First-principles data

Crystal & Symmetry & Case & Method & Remark & Result \\
\hline
tetragonal AgCd$_2$GaSe$_4$ & I-42m, #121 & - & r²SCAN+rVV10 & without LO-TO splitting & highest zone-center phonon 242 cm-1 \\
rhombohedral Al$_2$Sb$_2$Sr & R-3m, #166 & electron carriers & r²SCAN + SOC & The undoped crystal's own electrons and holes change the coefficient by 10 μV/K or more up to 10¹⁹ per cm³ at 300 K, up to 10¹⁹ at 600 K and up to 10²⁰ at 900 K, and the second set's often at heavier doping and lower temperature too. Those values hang on the gap, and on giving electrons and holes the same relaxation time. r2SCAN usually makes a gap too narrow. HSE06 gives these bands a gap of 0.29 eV & highest power factor over relaxation time (300 K) 16 ×10¹⁰ W/(m K² s); highest power factor over relaxation time (600 K) 41 ×10¹⁰ W/(m K² s); highest power factor over relaxation time (900 K) 68 ×10¹⁰ W/(m K² s) \\